- monoclinic Si2CGe [No. 12]: r2SCAN D(E) averaged from about 0.2 eV below to about 0.2 eV above EF 0.101 states/eV per atom
- tetragonal MnAl4 [No. 87]: LDA D(E) averaged from about 0.2 eV below to about 0.2 eV above EF 0.565 states/eV per atom, DOS spin polarization near EF -31.62 %, highest spin magnetic moment among all atomic sites 1.196 μ_B
- Ga2AsSb [P21]: WC D(E) averaged from about 0.2 eV below to about 0.2 eV above EF 0.391 states/eV per atom
- trigonal Rh2Ni (10-10) surface [No. 164], 9.1 Å film: PBEsol D(E) averaged from about 0.2 eV below to about 0.2 eV above EF 1.673 states/eV per atom, DOS spin polarization near EF -18.50 %, highest spin magnetic moment among all atomic sites 0.716 μ_B
- CrB-type strontium monogermanide (001) surface [No. 63], 18.6 Å film: LDA D(E) averaged from about 0.2 eV below to about 0.2 eV above EF 0.268 states/eV per atom
- tetragonal MgCdSSe [No. 123]: vdW-DF3-opt1 D(E) averaged from about 0.2 eV below to about 0.2 eV above EF 0.109 states/eV per atom
- rhombohedral Fe2PtNi (10-10) surface [No. 166], 6.0 Å film: HSE06 D(E) averaged from about 0.2 eV below to about 0.2 eV above EF 0.291 states/eV per atom, DOS spin polarization near EF -16.43 %, highest spin magnetic moment among all atomic sites 3.451 μ_B
- tetragonal AuCu8 [No. 139]: r2SCAN+SOC D(E) averaged from about 0.2 eV below to about 0.2 eV above EF 0.282 states/eV per atom
- orthorhombic MgLa2 (001) surface [No. 63], 11.4 Å film: PBEsol+D3(BJ) (remark: doubtful: the cells may differ in a second way, such as a distortion that only some of them made, so their differences needn't come from the stated change) D(E) averaged from about 0.2 eV below to about 0.2 eV above EF 1.303 states/eV per atom
- orthorhombic Mn3P (001) surface [No. 63], 5.2 Å film: HSE06 (remark: not the ground state) D(E) averaged from about 0.2 eV below to about 0.2 eV above EF 0.303 states/eV per atom, DOS spin polarization near EF -2.23 %, highest spin magnetic moment among all atomic sites 4.242 μ_B
- tetragonal V5MoMn4 [No. 123]: r2SCAN D(E) averaged from about 0.2 eV below to about 0.2 eV above EF 0.541 states/eV per atom
- monoclinic Ag7In3 (100) surface [No. 12], 14.6 Å film: r2SCAN+D3(BJ)-ATM (remark: doubtful) D(E) averaged from about 0.2 eV below to about 0.2 eV above EF 0.337 states/eV per atom
- rhombohedral Ca2LaAg2Ge2 (11-20) surface [No. 166], 6.8 Å film: r2SCAN D(E) averaged from about 0.2 eV below to about 0.2 eV above EF 0.471 states/eV per atom
- tetragonal HfMnAu4 [No. 123]: MS-B86bl D(E) averaged from about 0.2 eV below to about 0.2 eV above EF 0.367 states/eV per atom, DOS spin polarization near EF 21.45 %, highest spin magnetic moment among all atomic sites 4.104 μ_B
- orthorhombic titanium monoselenide (TiSe) [No. 62], (110) face, 6.0 Å film: PBEsol D(E) averaged from about 0.2 eV below to about 0.2 eV above EF 0.854 states/eV per atom
- Mg3Sc3CuGe2 [P-62m], (10-10) surface, 12.1 Å film: r2SCAN D(E) averaged from about 0.2 eV below to about 0.2 eV above EF 0.484 states/eV per atom